With r²SCAN+rVV10, we obtain for the (100) surface of KAgSe [P4/nmm] (ending in KAgSe over KAgSe) a filled surface-state position with respect to the VB maximum of 0.27 eV and a directionally averaged tensile surface stress of 0.1 N/m.